Computed values

Task: estimate the DFT (PBEsol) result for a neutral manganese-site vacancy (V_{Mn}) (site 2 of 2) in tetragonal CoFeMn2 (space group No. 119) (32-atom cell) (remark: doubtful).
Answer: average nearest-neighbor outward relaxation at the defect site -0.034 angstrom and largest displacement magnitude among host-lattice atoms 0.060 angstrom